First-principles data

Task: estimate the HSE06 hybrid DFT result for rhodium-site palladium in Ir₄Rh in C2/m (1 in 6) (remark: doubtful: it includes the strain energy of another functional's geometry).
Answer: substitutional energy 0.60 eV

Q: What does PET-MAD-S 1.6 (machine-learned potential) give for platinum-site zinc in Mg₄IrPtAl₂ in P-6m2 (1 in 4)?
A: The substitutional energy is 2.55 eV.

Task: estimate the MACE-MPA-0 (machine-learned potential) result for aluminum-site cadmium in γ-TiAl (1 in 16).
Answer: substitutional energy 1.00 eV

Task: estimate the HSE06 hybrid DFT result for indium-site gallium in InNbO₄ in P2/c (1 in 4) (remark: doubtful: it includes the strain energy of another functional's geometry).
Answer: substitutional energy -0.19 eV

Q: What does PET-OMat-S (machine-learned potential) give for silicon-site ruthenium in D03 Fe₃Si (1 in 8)?
A: The substitutional energy is 2.12 eV.

Task: estimate the r2SCAN meta-GGA result for Ag substituting for Ir in TiIr2Al8 in Immm (1 in 6).
Answer: substitutional energy 2.66 eV

Q: What does GGA-PBEsol give for carbon-site arsenic in CN in Pnnm (1 in 16)?
A: The substitutional energy is 7.12 eV.

Task: estimate the HSE06 hybrid DFT result for Sc substituting for Bi (6-fold site) in BiO2 in P-1 (1 in 12) (remark: doubtful: this method may have relaxed the cell to another structure than the given one).
Answer: substitutional energy -3.15 eV

Task: estimate the PET-MAD-S 1.6 (machine-learned potential) result for tellurium-site selenium (8-fold site) in Ni₆SbTe₂ in I4mm (1 in 8).
Answer: substitutional energy -0.05 eV

Task: estimate the r2SCAN meta-GGA result for silicon-site indium in Hf₂GeSiO₈ in Cmm2 (1 in 4).
Answer: substitutional energy 4.61 eV

Task: estimate the PET-OMat-S (machine-learned potential) result for Pb substituting for Pt in FeCoPtNi5 in P4/mmm (1 in 4).
Answer: substitutional energy 1.51 eV

Task: estimate the HSE06+D3(BJ) result for sulfur-site nitrogen in MoSTe in Pnma (1 in 8) (remark: doubtful: it includes the strain energy of another functional's geometry).
Answer: substitutional energy 2.01 eV